DFT results

compound; symmetry; functional; result
Sc4Te3Se; Cmmm, no. 65; r²SCAN; "Sc 3d PDOS at EF (states/eV/Sc atom) 1.11; Te 5s PDOS at EF (states/eV/Te atom) 0.005; Te 5p PDOS at EF (states/eV/Te atom) 0.059; Se 4p PDOS at EF (states/eV/Se atom) 0.023"
HfCr2; P63/mmc, no. 194; r²SCAN; "Hf 5d PDOS at EF (states/eV/Hf atom) 0.29; Cr 3d PDOS at EF (states/eV/Cr atom) 0.61"
CaZrSb2; R-3m, no. 166; r2SCAN+rVV10; "Ca 3d PDOS at EF (states/eV/Ca atom) 0.12; Zr 4d PDOS at EF (states/eV/Zr atom) 0.37; Sb 5s PDOS at EF (states/eV/Sb atom) 0.001; Sb 5p PDOS at EF (states/eV/Sb atom) 0.14"
GaTi3VSe8; R3m, no. 160; r²SCAN; "Ga 4s PDOS at EF (states/eV/Ga atom) 0.008; Ga 4p PDOS at EF (states/eV/Ga atom) 0.025; Ti 3d PDOS at EF (states/eV/Ti atom) 0.65; V 3d PDOS at EF (states/eV/V atom) 0.054; Se 4p PDOS at EF (states/eV/Se atom) 0.042"